Simulation summary

[r²SCAN on PBEsol geometries] amorphous Mo36Si24C40 (a-Mo36Si24C40), liquid-quenched (remark: some light atoms bonded to each other; a learned potential made the glass): rough relative contribution of molybdenum to the PDOS at the Fermi level = 85 %, rough relative contribution of silicon to the PDOS at the Fermi level = 5 %, rough relative contribution of carbon to the PDOS at the Fermi level = 10 %
[r²SCAN on PBEsol geometries] amorphous Ti60N15O25 (a-Ti60N15O25), liquid-quenched (remark: a learned potential made the glass): rough relative contribution of titanium to the PDOS at the Fermi level = 95 %, rough relative contribution of nitrogen to the PDOS at the Fermi level = 2 %, rough relative contribution of oxygen to the PDOS at the Fermi level = 3 %